Calculated properties

DFT-r2SCAN predicts that ZnCd2SSe2 in P3m1 has a formation energy of -0.6 eV/atom.

PET-OMAD-S (machine-learned potential) predicts that TaNb2N3 in Amm2 has a volume of 11 Å³/atom.